First-principles data

| Crystal | Case | Theory | Remark | Result |
|---|---|---|---|---|
| amorphous In-Zn oxide (In:Zn = 5:1) | O atom (neighbours In at 2.14 Å (which has 5 O), In at 2.23 Å (6 O), In at 2.27 Å (6 O), In at 2.34 Å (4 O); 4.75 Å from the defect) at an O vacancy holding one H (charge 0; as H on metal; the missing O was bonded to 3 In and 1 Zn; nearest metals Zn at 2.1 Å, In at 2.1 Å, In at 2.2 Å, In at 2.4 Å and In at 3.4 Å) | r²SCAN | a learned potential made the glass; it may ionize in a larger cell; this form is never the stable one in HSE06 | local s spin magnetization inside the PAW sphere 0.006 electrons; l = 1 projected spin population in the atom's PAW augmentation sphere 0.049 electrons |
| amorphous In-Ga-Zn oxide (In:Ga:Zn = 2:1:1) | In atom (neighbours O at 2.05, 2.07, 2.10, 2.10 and 2.34 Å; nearest metal Ga at 3.12 Å; 5.44 Å from the defect) at an O vacancy (charge +1; the missing O was bonded to 3 In and 1 Zn; nearest metals Zn at 1.9 Å, In at 2.0 Å, In at 2.4 Å, In at 2.7 Å and Zn at 3.5 Å) | r²SCAN | a learned potential made the glass; this form is never the stable one in HSE06 | local s spin magnetization inside the PAW sphere 0.002 electrons; l = 1 projected spin population in the atom's PAW augmentation sphere 0.001 electrons; d-orbital spin population in the atom's PAW sphere 0.000 electrons |
| amorphous Ga-Zn oxide (Ga:Zn = 5:1) | Ga atom (neighbours O at 1.81, 1.85, 1.91 and 1.98 Å; nearest metal Zn at 2.95 Å; 2.09 Å from the defect) at an O vacancy (charge +1; the missing O was bonded to 2 Ga and 1 Zn; nearest metals Ga at 1.8 Å, Ga at 2.1 Å, Zn at 2.4 Å, Ga at 2.8 Å and Ga at 3.2 Å) | HSE06 on r2SCAN geometries | a learned potential made the glass; this form is never the stable one in HSE06 | local s spin magnetization inside the PAW sphere 0.008 electrons; l = 1 projected spin population in the atom's PAW augmentation sphere 0.006 electrons; d-orbital spin population in the atom's PAW sphere 0.004 electrons |
| amorphous-phase InGaZnO4 | In atom (neighbours O at 2.01, 2.05, 2.08, 2.30 and 2.34 Å; nearest metal Ga at 3.14 Å; 4.95 Å from the defect) at an O vacancy holding two H (charge +1; as two H on metals; the missing O was bonded to 1 Ga and 2 Zn; nearest metals Zn at 1.7 Å, Zn at 2.6 Å, Ga at 3.5 Å, Zn at 3.5 Å and Zn at 3.5 Å) | LAK on r2SCAN geometries | a learned potential made the glass; this form is never the stable one in HSE06 | local s spin magnetization inside the PAW sphere 0.001 electrons; l = 1 projected spin population in the atom's PAW augmentation sphere 0.001 electrons; d-orbital spin population in the atom's PAW sphere 0.000 electrons |
| a-In–Ga–Zn–O with cation ratio In:Ga:Zn = 4:1:1 | In atom (neighbours O at 2.12, 2.14, 2.18, 2.19, 2.20 and 2.28 Å; nearest metal In at 3.13 Å; 2.72 Å from the defect) at interstitial H (charge 0; as H on metal; nearest metals Zn at 1.7 Å, In at 2.7 Å, In at 2.7 Å, In at 2.8 Å and In at 3.0 Å) | LAK on r2SCAN geometries | a learned potential made the glass; this form is never the stable one in HSE06 | local s spin magnetization inside the PAW sphere -0.003 electrons; l = 1 projected spin population in the atom's PAW augmentation sphere -0.004 electrons; d-orbital spin population in the atom's PAW sphere -0.001 electrons |
| gallium zinc oxide (amorphous, 1 Ga per 2 Zn) | Ga atom (neighbours O at 1.88, 1.89, 1.94 and 2.30 Å; H at 1.66 Å; nearest metal Zn at 2.96 Å; 1.66 Å from the defect) at an O vacancy holding one H (charge 0; as H on metal; the missing O was bonded to 2 Ga and 1 Zn; nearest metals Zn at 1.9 Å, Ga at 2.0 Å, Ga at 2.0 Å, Zn at 2.5 Å and Ga at 3.3 Å) | HSE06 on r2SCAN geometries | a learned potential made the glass; it may ionize in a larger cell; this form is never the stable one in HSE06 | local s spin magnetization inside the PAW sphere 0.022 electrons; l = 1 projected spin population in the atom's PAW augmentation sphere 0.019 electrons; d-orbital spin population in the atom's PAW sphere 0.002 electrons |
| indium zinc oxide (amorphous, 1 In per 5 Zn) | Zn atom (neighbours O at 1.90, 2.04 and 2.20 Å; nearest metal Zn at 2.71 Å; 1.8 Å from the defect) with the most spin in its sphere at an O vacancy (charge +1; the missing O was bonded to 4 Zn; nearest metals Zn at 1.8 Å, Zn at 2.1 Å, Zn at 2.3 Å, Zn at 2.6 Å and Zn at 3.6 Å) | LAK on r2SCAN geometries | a learned potential made the glass; it may ionize in a larger cell; this form is never the stable one in HSE06 | local s spin magnetization inside the PAW sphere 0.061 electrons; l = 1 projected spin population in the atom's PAW augmentation sphere 0.048 electrons; d-orbital spin population in the atom's PAW sphere -0.002 electrons |
| a-In–Ga–Zn–O with cation ratio In:Ga:Zn = 2:1:3 | In atom (neighbours O at 2.08, 2.09, 2.18, 2.20 and 2.31 Å; H at 2.02 Å; nearest metal Zn at 3.00 Å; 2.02 Å from the defect) at interstitial H (charge 0; as H on metal; nearest metals Zn at 1.7 Å, In at 2.0 Å, Zn at 2.8 Å, Zn at 2.9 Å and Zn at 3.0 Å) | LAK on r2SCAN geometries | a learned potential made the glass; the structure isn't a minimum in HSE06; this form is never the stable one in HSE06 | local s spin magnetization inside the PAW sphere -0.003 electrons; l = 1 projected spin population in the atom's PAW augmentation sphere 0.006 electrons; d-orbital spin population in the atom's PAW sphere 0.019 electrons |
| a-In–Ga–Zn–O with cation ratio In:Ga:Zn = 1:4:1 | Ga atom (neighbours O at 1.81, 1.84 and 1.95 Å; nearest metal Zn at 2.95 Å; 1.67 Å from the defect) with the most spin in its sphere at an O vacancy (charge +1; the missing O was bonded to 1 In, 2 Ga and 1 Zn; nearest metals Ga at 1.7 Å, Zn at 2.0 Å, Ga at 2.3 Å, In at 2.4 Å and Ga at 3.5 Å) | r²SCAN | a learned potential made the glass; this form is never the stable one in HSE06 | local s spin magnetization inside the PAW sphere 0.090 electrons; l = 1 projected spin population in the atom's PAW augmentation sphere 0.108 electrons; d-orbital spin population in the atom's PAW sphere 0.009 electrons |
| amorphous-phase Ga2O3 | Ga atom (neighbours O at 1.85, 1.89, 1.93 and 1.97 Å; nearest metal Ga at 2.87 Å; 2.0 Å from the defect) at an O vacancy (charge +1; the missing O was bonded to 3 Ga; nearest metals Ga at 1.7 Å, Ga at 2.0 Å, Ga at 2.3 Å, Ga at 3.1 Å and Ga at 3.6 Å) | r²SCAN | a learned potential made the glass; this form is never the stable one in HSE06 | local s spin magnetization inside the PAW sphere 0.014 electrons; l = 1 projected spin population in the atom's PAW augmentation sphere 0.016 electrons; d-orbital spin population in the atom's PAW sphere 0.010 electrons |
| amorphous In-Ga-Zn oxide (In:Ga:Zn = 1:1:2) | Zn atom (neighbours O at 1.97, 1.98 and 2.01 Å; nearest metal Zn at 2.74 Å; 1.86 Å from the defect) with the most spin in its sphere at an O vacancy (charge +1; the missing O was bonded to 1 In, 1 Ga and 2 Zn; nearest metals Zn at 1.9 Å, Zn at 1.9 Å, In at 2.2 Å, Ga at 2.9 Å and Ga at 3.6 Å) | HSE06 on r2SCAN geometries | a learned potential made the glass; it may ionize in a larger cell; this form is never the stable one in HSE06 | local s spin magnetization inside the PAW sphere 0.058 electrons; l = 1 projected spin population in the atom's PAW augmentation sphere 0.050 electrons; d-orbital spin population in the atom's PAW sphere 0.007 electrons |
| a-In–Ga–Zn–O with cation ratio In:Ga:Zn = 5:1:6 | O atom (neighbours Zn at 1.87 Å (which has 4 O), Zn at 1.96 Å (4 O), In at 2.10 Å (5 O); H at 2.27 Å; 2.27 Å from the defect) at interstitial H (charge 0; as H on metal; nearest metals Zn at 1.8 Å, Zn at 1.8 Å, In at 2.1 Å, Zn at 2.9 Å and In at 3.5 Å) | HSE06 on r2SCAN geometries | a learned potential made the glass; the structure isn't a minimum in HSE06; this form is never the stable one in HSE06 | local s spin magnetization inside the PAW sphere 0.004 electrons; l = 1 projected spin population in the atom's PAW augmentation sphere 0.129 electrons |
| gallium zinc oxide (amorphous, 1 Ga per 1 Zn) | Zn atom (neighbours O at 1.98, 1.99, 2.02 and 2.09 Å; nearest metal Ga at 2.98 Å; 4.38 Å from the defect) at an O vacancy (charge +1; the missing O was bonded to 4 Zn; nearest metals Zn at 1.9 Å, Zn at 1.9 Å, Zn at 2.1 Å, Zn at 2.8 Å and Ga at 3.3 Å) | r²SCAN | a learned potential made the glass; this form is never the stable one in HSE06 | local s spin magnetization inside the PAW sphere 0.003 electrons; l = 1 projected spin population in the atom's PAW augmentation sphere 0.001 electrons; d-orbital spin population in the atom's PAW sphere 0.001 electrons |
| amorphous Ga-Zn oxide (Ga:Zn = 1:5) | Zn atom (neighbours O at 1.93, 1.97 and 2.01 Å; nearest metal Zn at 2.93 Å; 1.97 Å from the defect) at an O vacancy (charge +1; the missing O was bonded to 2 Ga and 1 Zn; nearest metals Ga at 1.6 Å, Zn at 2.0 Å, Ga at 2.9 Å, Zn at 3.0 Å and Ga at 3.4 Å) | r²SCAN | a learned potential made the glass; this form is never the stable one in HSE06 | local s spin magnetization inside the PAW sphere 0.011 electrons; l = 1 projected spin population in the atom's PAW augmentation sphere 0.022 electrons; d-orbital spin population in the atom's PAW sphere 0.014 electrons |
| amorphous In-Ga-Zn oxide (In:Ga:Zn = 1:2:1) | O atom (neighbours Ga at 1.82 Å (which has 3 O), Zn at 1.89 Å (5 O), Zn at 1.93 Å (4 O); 2.41 Å from the defect) at an O vacancy (charge +1; the missing O was bonded to 1 In, 2 Ga and 1 Zn; nearest metals Ga at 1.8 Å, In at 1.9 Å, Ga at 2.1 Å, Zn at 2.5 Å and Zn at 3.5 Å) | HSE06 on r2SCAN geometries | a learned potential made the glass; this form is never the stable one in HSE06 | local s spin magnetization inside the PAW sphere 0.004 electrons; l = 1 projected spin population in the atom's PAW augmentation sphere 0.050 electrons |
| a-In–Ga–Zn–O with cation ratio In:Ga:Zn = 5:1:3 | In atom (neighbours O at 2.09, 2.10, 2.15, 2.15 and 2.27 Å; nearest metal Zn at 3.09 Å; 5.23 Å from the defect) at an O vacancy (charge +1; the missing O was bonded to 3 In and 1 Zn; nearest metals Zn at 1.8 Å, In at 2.2 Å, In at 2.3 Å, In at 2.5 Å and In at 3.6 Å) | LAK on r2SCAN geometries | a learned potential made the glass; it may ionize in a larger cell; this form is never the stable one in HSE06 | local s spin magnetization inside the PAW sphere 0.002 electrons; l = 1 projected spin population in the atom's PAW augmentation sphere 0.000 electrons; d-orbital spin population in the atom's PAW sphere 0.000 electrons |
| amorphous In-Ga-Zn oxide (In:Ga:Zn = 1:3:2) | Ga atom (neighbours O at 1.79, 1.82, 1.85 and 1.89 Å; nearest metal Ga at 3.08 Å; 3.15 Å from the defect) at interstitial H (charge 0; as H on metal; nearest metals Zn at 1.8 Å, Ga at 2.4 Å, Ga at 2.6 Å, Ga at 3.1 Å and Ga at 3.3 Å) | r²SCAN | a learned potential made the glass; this form is never the stable one in HSE06 | local s spin magnetization inside the PAW sphere -0.001 electrons; l = 1 projected spin population in the atom's PAW augmentation sphere -0.001 electrons; d-orbital spin population in the atom's PAW sphere 0.002 electrons |
| gallium zinc oxide (amorphous, 2 Ga per 1 Zn) | Ga atom (neighbours O at 1.84, 1.85, 1.88 and 1.90 Å; nearest metal Ga at 3.19 Å; 4.5 Å from the defect) at an O vacancy (charge +1; the missing O was bonded to 2 Ga and 1 Zn; nearest metals Ga at 1.5 Å, Zn at 2.3 Å, Ga at 2.4 Å, Ga at 3.0 Å and Ga at 3.1 Å) | LAK on r2SCAN geometries | a learned potential made the glass; this form is never the stable one in HSE06 | local s spin magnetization inside the PAW sphere 0.003 electrons; l = 1 projected spin population in the atom's PAW augmentation sphere 0.003 electrons; d-orbital spin population in the atom's PAW sphere 0.001 electrons |
| a-In–Ga–Zn–O with cation ratio In:Ga:Zn = 2:3:1 | In atom (neighbours O at 2.06, 2.08, 2.18, 2.20 and 2.37 Å; nearest metal Zn at 3.25 Å; 4.43 Å from the defect) at an O vacancy (charge +1; the missing O was bonded to 2 In and 2 Ga; nearest metals Ga at 1.8 Å, Ga at 2.1 Å, In at 2.2 Å, In at 2.5 Å and Zn at 3.3 Å) | HSE06 on r2SCAN geometries | a learned potential made the glass; this form is never the stable one in HSE06 | local s spin magnetization inside the PAW sphere 0.004 electrons; l = 1 projected spin population in the atom's PAW augmentation sphere 0.003 electrons; d-orbital spin population in the atom's PAW sphere 0.001 electrons |
| amorphous In-Ga-Zn oxide (In:Ga:Zn = 3:1:2) | Zn atom (neighbours O at 2.02, 2.06, 2.09, 2.17 and 2.19 Å; H at 1.92 Å; nearest metal Ga at 2.84 Å; 1.92 Å from the defect) at interstitial H (charge 0; as H on metal; nearest metals Zn at 1.9 Å, In at 2.0 Å, Ga at 2.6 Å, In at 2.9 Å and Zn at 3.0 Å) | r²SCAN | a learned potential made the glass; the structure isn't a minimum in HSE06; this form is never the stable one in HSE06 | local s spin magnetization inside the PAW sphere -0.008 electrons; l = 1 projected spin population in the atom's PAW augmentation sphere -0.005 electrons; d-orbital spin population in the atom's PAW sphere 0.055 electrons |
| indium gallium oxide (amorphous, 1 In per 1 Ga) | Ga atom (neighbours O at 1.81, 1.82 and 1.87 Å; nearest metal Ga at 3.12 Å; 1.87 Å from the defect) at an O vacancy (charge +1; the missing O was bonded to 1 In and 2 Ga; nearest metals Ga at 1.8 Å, Ga at 1.9 Å, In at 2.3 Å, In at 3.5 Å and Ga at 3.6 Å) | r²SCAN | a learned potential made the glass; this form is never the stable one in HSE06 | local s spin magnetization inside the PAW sphere 0.028 electrons; l = 1 projected spin population in the atom's PAW augmentation sphere 0.048 electrons; d-orbital spin population in the atom's PAW sphere 0.014 electrons |
| indium gallium oxide (amorphous, 1 In per 5 Ga) | Ga atom (neighbours O at 1.86, 1.92 and 1.94 Å; nearest metal Ga at 3.09 Å; 1.55 Å from the defect) with the most spin in its sphere at an O vacancy (charge +1; the missing O was bonded to 1 In and 2 Ga; nearest metals Ga at 1.5 Å, Ga at 2.5 Å, In at 2.6 Å, In at 3.4 Å and Ga at 3.6 Å) | LAK on r2SCAN geometries | a learned potential made the glass; this form is never the stable one in HSE06 | local s spin magnetization inside the PAW sphere 0.169 electrons; l = 1 projected spin population in the atom's PAW augmentation sphere 0.108 electrons; d-orbital spin population in the atom's PAW sphere 0.003 electrons |
| indium gallium oxide (amorphous, 1 In per 2 Ga) | In atom (neighbours O at 2.12, 2.15, 2.19, 2.24 and 2.51 Å; nearest metal Ga at 2.97 Å; 3.71 Å from the defect) at an O vacancy (charge +1; the missing O was bonded to 1 In and 2 Ga; nearest metals Ga at 1.7 Å, In at 1.9 Å, Ga at 2.3 Å, In at 2.7 Å and Ga at 3.5 Å) | r²SCAN | a learned potential made the glass; this form is never the stable one in HSE06 | local s spin magnetization inside the PAW sphere 0.026 electrons; l = 1 projected spin population in the atom's PAW augmentation sphere 0.015 electrons; d-orbital spin population in the atom's PAW sphere 0.006 electrons |